Computed values

* Y₂ScRh₃ (space group P4/mmm, No. 123): r²SCAN orbital-resolved DOS at EF for Y 4d (eV⁻¹ per Y atom) 0.28, orbital-resolved DOS at EF for Sc 3d (eV⁻¹ per Sc atom) 0.26, orbital-resolved DOS at EF for Rh 4d (eV⁻¹ per Rh atom) 0.35
* CsMg₄SbP₂ (space group P4/mmm, No. 123): HSE calculated direct gap Eg^dir 1.67 eV, calculated electronic band gap Eg with SOC included 1.49 eV, calculated lowest direct energy gap with spin–orbit effects 1.54 eV
* VMnCo₄Ga₂ (space group R-3m, No. 166): r²SCAN formation energy from the elements -0.30 eV/atom
* NaTlCeCl6 (space group P-31c): r2SCAN+rVV10 shifted to the HSE06 gap calculated absorption threshold measured from the band-gap energy 0.20 eV, photon energy hν at the 10 per micron onset of direct absorption 2.56 eV, direct optical absorption coefficient α at λ = 589 nm 0.021 per μm, ideal PCE at 0.5 μm absorber thickness (direct transitions only) 14.8 %
* Rb₂PbHgO₄ (space group C2, No. 5): r²SCAN volume 19.7 Å³ per atom
* SrRhAgAs (space group P4/nmm): r²SCAN ⟨q_Bader⟩(Sr) 1.36 e, ⟨q_Bader⟩(Rh) -0.30 e, ⟨q_Bader⟩(Ag) -0.47 e, ⟨q_Bader⟩(As) -0.59 e
* YMg₁₄Hf (space group Amm2, No. 38): r²SCAN mean Bader basin volume V_Bader of Y 22.0 Å3, mean Bader basin volume V_Bader of Mg 19.6 Å3, mean Bader basin volume V_Bader of Hf 76.3 Å3
* Rb₃ReBr₂F₆ (space group C2/m, No. 12): r²SCAN energy above the ground-state hull 72 meV atom⁻¹, crystal binding energy relative to isolated atoms 3.84 eV/atom, density 3.42 g/cm³, formation energy per atom including spin-orbit coupling -2.363 eV/atom
* Mg4In7Bi (space group C2/m): r²SCAN plasma energy ħω_p 6.18 eV, RMS Fermi velocity 10.1 ×10⁵ m/s, ρ0 × λ 13.5 ×10⁻¹⁶ Ω m², minimum plasma frequency 5.34 eV, largest intraband plasma frequency 6.68 eV, product of resistivity and electron mean free path along the most favourable axis 11.8 ×10⁻¹⁶ Ω m²
* CaYMn₂O₆ (space group Pmc2₁, No. 26): r2SCAN+U Mn local moment 3.10 μ_B
* NH₄HPO₃F (space group P-1, No. 2): r2SCAN+rVV10 number of 2p electrons per oxygen atom in filled states 5.0, occupied O 2p band centre relative to the VBM -2.26 eV, number of 2p electrons per fluorine atom in filled states 5.5, occupied F 2p band centre relative to the VBM -4.76 eV
* Zr₃Fe₈Zn (space group R3m, No. 160): r²SCAN volume 14.3 Å³ per atom